Computed values

WNbVCrC₃ in No. 6 was studied in HSE06 hybrid DFT, where its D(E) averaged from about 0.4 eV below to about 0.4 eV above EF equals 0.396 states/eV per atom.
Within WC, TiVO₃ in No. 1 (remark: not the ground state) is found to have a D(E) averaged from about 0.4 eV below to about 0.4 eV above EF of 0.560 states/eV per atom, a spin polarization near EF of 20.26 % and a highest spin moment of any atom of 1.754 μB.
Within TPSS, TaWAs₂ in No. 31 is found to have a D(E) averaged from about 0.4 eV below to about 0.4 eV above EF of 0.418 states/eV per atom.
Within r2SCAN meta-GGA, Mn₂Co₃Pt₄Ni₃ in No. 10 is found to have a D(E) averaged from about 0.4 eV below to about 0.4 eV above EF of 0.850 states/eV per atom, a spin polarization near EF of -49.79 % and a highest spin moment of any atom of 3.697 μB.
Neutral v_Se (next to 2 Mo and 1 V) in WMo₂VSe₈ in No. 25 (24-atom cell) was studied in rVV10, where its D(E) averaged from about 0.4 eV below to about 0.4 eV above EF equals 0.370 states/eV per atom, its spin polarization near EF equals -5.05 %, its total spin moment ms of the cell equals 0.992 μB and its highest spin moment of any atom equals 0.669 μB.
Ru₄Al₃Ge₃ in No. 65 was studied in r²SCAN-L, where its D(E) averaged from about 0.4 eV below to about 0.4 eV above EF equals 0.559 states/eV per atom.
Within r2SCAN meta-GGA, Mg2Zr4In9Pb in P1 (far pair) is found to have a D(E) averaged from about 0.4 eV below to about 0.4 eV above EF of 0.458 states/eV per atom and a pair interaction energy (negative = attractive) of -0.076 eV.
Within optPBE-vdW, La₃Sn₄Bi in No. 140 is found to have a D(E) averaged from about 0.4 eV below to about 0.4 eV above EF of 0.601 states/eV per atom.
Within r2SCAN meta-GGA, Ir2HgO6 in P-31m is found to have a D(E) averaged from about 0.4 eV below to about 0.4 eV above EF of 0.589 states/eV per atom, a spin polarization near EF of -6.22 % and a highest spin moment of any atom of 0.600 μB.
Within r²SCAN-L, a neutral Mn vacancy in Ta2Mn in I4/mmm (27-atom cell) is found to have a D(E) averaged from about 0.4 eV below to about 0.4 eV above EF of 0.493 states/eV per atom.
Co_Ni (4-fold site) in Sr₂RhNi₃Sb₄ in No. 21 (1 in 9) was studied in r2SCAN meta-GGA, where its D(E) averaged from about 0.4 eV below to about 0.4 eV above EF equals 0.557 states/eV per atom, its spin polarization near EF equals -2.18 %, its total spin moment ms of the cell equals 2.077 μB and its highest spin moment of any atom equals 1.679 μB.
Within HSE06 hybrid DFT, La₂Ag₃Zn₄In in No. 115 is found to have a D(E) averaged from about 0.4 eV below to about 0.4 eV above EF of 0.580 states/eV per atom.